Computed values

formula, symmetry, method, result
silver technetium iodide (Ag2TcI6), R-3, r²SCAN+rVV10, energy above the ground-state hull 0.0 meV/atom; cohesive energy E_c 2.65 eV atom⁻¹; ρ 6.01 g/cm^3; spin-orbit-corrected formation energy per atom -0.230 eV atom⁻¹
francium silver fluoride (Fr3AgF6), C2/m, DFT-r2SCAN, V/N 23 Å^3/atom